monoclinic Hf1 O4 Zr1 [Pc, no. 7], complex of a magnesium atom occupying a hafnium lattice site and interstitial hydrogen, polar orthorhombic phase, Hf and Zr in alternate (001) planes, charge -1, C1 symmetry, local vibrational mode: the highest of 2, mainly a stretch of O-H; HSE06 at r2SCAN's lattice; harmonic vibrational frequency: 3709 cm^-1
aqueous Si-Ge scission with OH⁻ as the etching species (SiHF2-GeH3 cluster for SiGe), 3 additional explicit waters, etchant concentration 1 mol/L, associative mechanism, alternative to the lowest-energy path located; r2SCAN-D4/SMD//B3LYP-D4 (remark: this method missed its lab check; rough, as a constrained structure stands in for a saddle; ωB97M-V's barriers for Ge and SiGe are far above those from measured etch rates); Δ‡G at 25 °C (greatest increase from the reactants or any preceding local minimum): 38.7 kJ/mol
Ni2Si [Pnma], interstitial Ni; r2SCAN + transition-state theory with r2SCAN vibrations (remark: this method missed its lab check on diffusion in compounds); log10 of the defect diffusion coefficient along the b axis in cm²/s at 300 °C: -5.1
layered hexagonal (held flat) AlN with Mg on 8.33% of the cation sites and Ta on 4.17% of the cation sites, stress-free, one quasi-random Al42Mg4Ta2N48 cell; HSE06 on r2SCAN+rVV10 geometries (remark: not checked against measurements); valence band offset relative to the wurtzite phase (anion-aligned): 0.97 eV; conduction band minimum relative to that of the wurtzite phase, anion-aligned: -0.35 eV